Computed values

Within PET-MAD (a learned potential, unrelaxed), the amorphous Ti0.50(Si,Ge)0.50 contact to Si0.5Ge0.5 with Si replaced by Se at film site 4 (neighbouring atoms 2 Ti, 2 Ge and 2 Si, wide sample 2) is found to have a segregation energy from the bulk of -1.53 eV.
Ga_Si in layer 1 of the a-Ti0.50(Si,Ge)0.50/Si0.5Ge0.5 contact (wide sample 9, site 2, coordination: 1 Ti, 1 Ge, 3 Si) was studied in r2SCAN (VASP, relaxed), where its segregation energy from the bulk equals -0.522 eV, its shift of the electron barrier equals 0.0466 eV and its volume added by the dopant equals -0.478 Å³.
Within r2SCAN (VASP, relaxed), the indium impurity occupying silicon site 1 in plane 4, surrounded by 4 Si, at an amorphous Ti0.33Si0.67 contact on silicon (sample 2) is found to have a segregation energy from the bulk of -0.122 eV, a shift of the electron barrier of 0.461 eV and a volume added by the dopant of 4.65 Å³.
Within HSE06 + SOC, the arsenic impurity occupying silicon site 1 in plane 4, surrounded by 4 Si, at an amorphous Ti0.50Si0.50 contact on silicon (sample 3) is found to have a segregation energy from the bulk of -0.153 eV and a shift of the electron barrier of -0.391 eV.
Within HSE06 + SOC, the sulfur dopant replacing germanium at site 4 of atomic plane 4 (coordinated by 3 Ge and 1 Si) at the interface between Si0.5Ge0.5 and amorphous Ti0.50(Si,Ge)0.50, sample 2 is found to have a segregation energy from the bulk of -0.762 eV and a shift of the electron barrier of -0.387 eV.
the arsenic dopant replacing germanium at site 3 of atomic plane 5 (coordinated by 3 Ge and 1 Si) at the interface between Si0.5Ge0.5 and amorphous Ti0.50(Si,Ge)0.50, sample 9 was studied in HSE06 + SOC, where its segregation energy from the bulk equals -0.341 eV and its shift of the electron barrier equals -0.918 eV.
Within r2SCAN (VASP, relaxed), P substituting for Si in atomic plane 2 of the interface between amorphous Ti0.50(Si,Ge)0.50 and Si0.5Ge0.5 (site 1, coordinated by 2 Ge and 2 Si, sample 15) is found to have a segregation energy from the bulk of -0.931 eV, a shift of the electron barrier of -0.401 eV and a volume added by the dopant of 0.0874 Å³.